Crystal  Symmetry  Theory  Wavenumber of the lowest-lying optical phonon at the Brillouin zone centre (negative if imaginary) [cm^-1]
monoclinic Zr₈AgAuIn₂  C2/m  PET-MAD-S 1.6 (machine-learned potential)  64.06